We ran PBEsol on a K substitutional on Sr (K_Sr) in cubic SrAu₄In (#216) (12.5% K-doped) and found that its R(589 nm) is 65.21 %, its refractive index at 589 nm is 1.905, its extinction coefficient k at 589 nm is 3.669, its refractive index at 193 nm is 1.329 and its extinction coefficient k at 193 nm is 1.514.
We ran revTPSS on a C substitutional on N (C_N) (next to 3 Nb and 3 Ta) in trigonal TaNbVN₃ (#156) (8.33% C-doped) and found that its R(589 nm) is 47.76 %, its refractive index at 589 nm is 4.448, its extinction coefficient k at 589 nm is 2.092, its refractive index at 193 nm is 2.457 and its extinction coefficient k at 193 nm is 2.486.
When tetragonal WO₃ (#129) is calculated with r2SCAN (remark: doubtful: two programs disagree under PBEsol), the R(589 nm) is 25.57 %, the refractive index at 589 nm is 3.038, the extinction coefficient k at 589 nm is 0.150 and the extinction coefficient k at 193 nm is 1.112. As measured, WO3 (P21/c) has a refractive index of 2.5 (single crystal, 298 K, mean of principal indices, modified Chaulnes method).
We ran PBEsol on Ti substituting for Co in C15 NbCo2 (Fd-3m) (1 in 16) and found that its R(589 nm) is 56.04 %, its refractive index at 589 nm is 3.092, its extinction coefficient k at 589 nm is 3.375, its refractive index at 193 nm is 0.970 and its extinction coefficient k at 193 nm is 2.396.
We ran PBEsol on a neutral N vacancy in HfTiN2 (I41/amd) (32-atom cell) and found that its R(589 nm) is 70.67 %, its refractive index at 589 nm is 0.973, its extinction coefficient k at 589 nm is 3.062, its refractive index at 193 nm is 2.295 and its extinction coefficient k at 193 nm is 1.727.
When cubic ordered Mg₀.₂₅Cd₁.₇₅Si (#215) is calculated with SCAN, the R(589 nm) is 56.71 % and the extinction coefficient k at 193 nm is 1.989.
We ran optPBE-vdW on χ-WCo₃ and found that its R(589 nm) is 68.49 %, its refractive index at 589 nm is 5.282, its extinction coefficient k at 589 nm is 5.252, its refractive index at 193 nm is 1.056 and its extinction coefficient k at 193 nm is 2.314.
We ran r2SCAN on ZrTiPd2Cu2Al2 (P-4m2) and found that its R(589 nm) is 46.53 %, its refractive index at 589 nm is 2.927, its extinction coefficient k at 589 nm is 2.545, its refractive index at 193 nm is 1.402 and its extinction coefficient k at 193 nm is 2.551.
We ran PBEsol on tetragonal ordered Zr₀.₂₅Ti₀.₇₅NH (#107) and found that its R(589 nm) is 40.98 %, its refractive index at 589 nm is 4.262, its extinction coefficient k at 589 nm is 1.095, its refractive index at 193 nm is 2.154 and its extinction coefficient k at 193 nm is 1.964.
When ilmenite-type MgGeO3 (R-3) is calculated with PBEsol, the R(589 nm) is 10.64 %, the refractive index at 589 nm is 1.968, the extinction coefficient k at 589 nm is 0.000, the refractive index at 193 nm is 2.218 and the extinction coefficient k at 193 nm is 0.536. In the lab, MgGeO3 (phase not stated) shows a refractive index of 1.741 (at 589 nm, least principal value).
When a Nb substitutional on Cd (Nb_Cd) in stannite Cu₂CdSnS₄ (#121) (1 out of 4) is calculated with PBEsol, the R(589 nm) is 29.39 %, the refractive index at 589 nm is 2.809, the extinction coefficient k at 589 nm is 1.185, the refractive index at 193 nm is 1.972 and the extinction coefficient k at 193 nm is 1.861.
When Ca2AgCu3P4 (P-4m2) is calculated with r2SCAN, the R(589 nm) is 28.12 %, the refractive index at 589 nm is 2.752, the refractive index at 193 nm is 1.574 and the extinction coefficient k at 193 nm is 1.897.
We ran r2SCAN on a Ca substitutional on Gd (Ca_Gd) in cubic GdCu₄In (#216) (1 out of 4) and found that its R(589 nm) is 74.77 %, its refractive index at 589 nm is 2.910, its extinction coefficient k at 589 nm is 5.555, its refractive index at 193 nm is 0.980 and its extinction coefficient k at 193 nm is 2.083.
We ran PBEsol on hexagonal-diamond Ge (P63/mmc) and found that its R(589 nm) is 47.42 %, its refractive index at 589 nm is 5.027, its extinction coefficient k at 589 nm is 1.385, its refractive index at 193 nm is 0.851, its extinction coefficient k at 193 nm is 2.482 and its strong-absorption onset (α = 10 μm⁻¹) is 1.522 eV. In experiments on Ge (Fd-3m), the refractive index is 3.98 (298 K, low-frequency limit).
We ran r2SCAN on tetragonal Pb₂BaBN₃ (#123) and found that its R(589 nm) is 33.47 %, its refractive index at 589 nm is 3.474, its extinction coefficient k at 589 nm is 0.933, its refractive index at 193 nm is 1.328 and its extinction coefficient k at 193 nm is 1.425.
We ran r2SCAN on cubic AlIrCo₄ (#216) and found that its R(589 nm) is 58.43 %, its refractive index at 589 nm is 3.252, its extinction coefficient k at 589 nm is 3.635, its refractive index at 193 nm is 1.539 and its extinction coefficient k at 193 nm is 1.430.